| formula | case | functional | remark | result |
|---|---|---|---|---|
| α-cristobalite SiO2(101) with 4.9 single silanols per nm² | reaction O-Mg(C5H5)* + H2O2 → O-Mg(OOH)* + CpH (co-reactant's ligand exchange; following O-H* + MgCp2 → O-Mg(C5H5)* + CpH; the grafted Mg is bonded to one O and one OH of the surface), 1.63 nm² cell | transition-state theory on HSE06-D3(BJ)//r2SCAN+rVV10 | r2SCAN+rVV10 missed its lab check on barriers; a lower path may exist; the products lie above the transition state | log10 of the barrier-crossing rate in s⁻¹ per vacant site from the gas phase at 300 °C and 1 Torr 4.8; log10 of the barrier-crossing rate in s⁻¹ per vacant site from the gas phase at 400 °C and 1 Torr 4.4; log10 k for the surface reaction of the adsorbed reactant (k in s⁻¹, 100 °C) 7.8; log10 k for the surface reaction of the adsorbed reactant (k in s⁻¹, 200 °C) 8.8; log10 k for the surface reaction of the adsorbed reactant (k in s⁻¹, 300 °C) 9.5; log10 k for the surface reaction of the adsorbed reactant (k in s⁻¹, 400 °C) 10.0 |
| adsorbate-free Ge(001)-(2×1) | reaction GeH3CH3(g) → GeH2CH3* + H* (dissociative adsorption) at neighbouring atoms of two dimers in one row (bare Ge and bare Ge), surface supercell of 2.56 nm² | transition-state theory on rev-vdW-DF2//r2SCAN+rVV10 | r2SCAN+rVV10 missed its lab check on barriers | log10 r (r in s⁻¹ per free site), from the gas phase at 1 Torr and 300 °C -0.2; log10 r (r in s⁻¹ per free site), from the gas phase at 1 Torr and 400 °C 0.1; log10 r (r in s⁻¹ per free site), from the gas phase at 1 Torr and 500 °C 0.4; log10 k (s⁻¹) for barrier crossing from the adsorbed state, 300 °C 7.1; log10 k (s⁻¹) for barrier crossing from the adsorbed state, 400 °C 7.9; log10 k (s⁻¹) for barrier crossing from the adsorbed state, 500 °C 8.5 |
| β-Si3N4(0001) with 6.0 NH2 and 6.0 NH per nm² | reaction N-H* + Si2H6 → N-SiH2(SiH3)* + H2 (first ligand exchange), 1.50 nm² cell | transition-state theory on r2SCAN+rVV10 | this method missed its lab check on barriers | log10 of the barrier-crossing rate in s⁻¹ per vacant site from the gas phase at 100 °C and 1 Torr -12.4; log10 of the barrier-crossing rate in s⁻¹ per vacant site from the gas phase at 200 °C and 1 Torr -9.5; log10 of the barrier-crossing rate in s⁻¹ per vacant site from the gas phase at 300 °C and 1 Torr -7.6; log10 of the barrier-crossing rate in s⁻¹ per vacant site from the gas phase at 400 °C and 1 Torr -6.2; log10 k for the surface reaction of the adsorbed reactant (k in s⁻¹, 100 °C) -5.6; log10 k for the surface reaction of the adsorbed reactant (k in s⁻¹, 200 °C) -1.9 |